{"formula": "NiBaO3", "sg": "#194", "case": "temperature: 300, grain: 50", "xc": "Boltzmann equation in PET-MAD, on a structure that the potential relaxed and DFT didn't", "direction-averaged κL for 50 nm grains at 300 K from the phonon BTE with an MLIP [W m-1 K-1]": 11.53}
{"formula": "IrCoSb6", "sg": "#12", "case": "temperature: 300, grain: 50", "xc": "Boltzmann equation in PET-MAD, on a structure that the potential relaxed and DFT didn't", "direction-averaged κL for 50 nm grains at 300 K from the phonon BTE with an MLIP [W m-1 K-1]": 3.35}
{"formula": "Cu6Sc3In2AlO12", "sg": "P-31m", "case": "temperature: 300, grain: 50", "xc": "Boltzmann equation in PET-MAD, on a structure that the potential relaxed and DFT didn't", "direction-averaged κL for 50 nm grains at 300 K from the phonon BTE with an MLIP [W m-1 K-1]": 6.16}
{"formula": "ordered Hg0.5Cd0.5S", "sg": "#115", "case": "temperature: 300, grain: 50", "xc": "Boltzmann equation in PET-MAD, on a structure that the potential relaxed and DFT didn't", "direction-averaged κL for 50 nm grains at 300 K from the phonon BTE with an MLIP [W m-1 K-1]": 0.77}
{"formula": "IrRu3Sb6As3Te3", "sg": "#146", "case": "temperature: 300, grain: 50", "xc": "Boltzmann equation in PET-MAD, on a structure that the potential relaxed and DFT didn't", "direction-averaged κL for 50 nm grains at 300 K from the phonon BTE with an MLIP [W m-1 K-1]": 2.98}
{"formula": "SrBi2O6", "sg": "P-31m", "case": "temperature: 300, grain: 50", "xc": "Boltzmann equation in PET-MAD, on a structure that the potential relaxed and DFT didn't", "direction-averaged κL for 50 nm grains at 300 K from the phonon BTE with an MLIP [W m-1 K-1]": 3.30}
{"formula": "GaTe", "sg": "P63/mmc", "case": "temperature: 300, grain: 50", "xc": "Boltzmann equation in PET-MAD, on a structure that the potential relaxed and DFT didn't", "direction-averaged κL for 50 nm grains at 300 K from the phonon BTE with an MLIP [W m-1 K-1]": 4.35}
{"formula": "AlIn2Cu3O6", "sg": "#193", "case": "temperature: 300, grain: 50", "xc": "Boltzmann equation in PET-MAD, on a structure that the potential relaxed and DFT didn't", "direction-averaged κL for 50 nm grains at 300 K from the phonon BTE with an MLIP [W m-1 K-1]": 6.24}